* ordered CoAuIn1.5Al1.5 [Pm], +2.4% (001) biaxial strain: r2SCAN DOS near EF (about ±0.2 eV) 0.307 states/eV per atom